{"compound": "α-LiAlO2", "space_group": "R-3m", "system": "+1.5% biaxial strain in the (0001) plane", "method": "PBEsol+D3(BJ)", "m_h* (harmonic average over directions) [m_0]": 1.706, "strain energy per atom [meV/atom]": 5.279, "mean biaxial stress (tension positive) [GPa]": 7.176}
{"compound": "GaAlO₃", "space_group": "Cm, monoclinic", "system": "uniaxial [100] strain of +4.5%", "method": "GLLB-SC", "remark": "doubtful", "m_h* (harmonic average over directions) [m_0]": 1.462}
{"compound": "Ag₂S", "space_group": "Pn3̄m, cubic", "method": "DFT-LDA", "m_h* (harmonic average over directions) [m_0]": 0.478, "elastic tensor component C11 [GPa]": 61.42, "elastic tensor component C12 [GPa]": 63.13, "elastic tensor component C44 [GPa]": -3.32, "lab value": "Ag2S (α, acanthite, P21/c): hole mass 1.096 m_e (polycrystal)"}
{"compound": "Y₂Al₅BN₈", "space_group": "P3m1, trigonal", "system": "at 6 GPa", "method": "vdW-DF-C09", "m_h* (harmonic average over directions) [m_0]": 0.821}
{"compound": "SrPbZr₂O₆", "space_group": "P4/mmm, tetragonal", "method": "r2SCAN+rVV10", "remark": "doubtful", "m_h* (harmonic average over directions) [m_0]": 1.491}
{"compound": "orthorhombic SnSe", "space_group": "Pnma, orthorhombic", "system": "(100) in-plane biaxial strain of +1.2%", "method": "rev-vdW-DF2", "m_h* (harmonic average over directions) [m_0]": 0.287, "strain energy per atom [meV/atom]": 1.925, "mean biaxial stress (tension positive) [GPa]": 0.930, "lab value": "unstrained SnSe (orthorhombic, distorted NaCl, Pnma): hole mass 0.15 m_e"}
{"compound": "Sn₂ZrTiO₆", "space_group": "P4mm, tetragonal", "method": "DFT (r2SCAN)", "m_h* (harmonic average over directions) [m_0]": 0.546}
{"compound": "K₃NaSe₂O₆", "space_group": "P3̄, trigonal", "method": "DFT (r2SCAN)", "m_h* (harmonic average over directions) [m_0]": 2.266}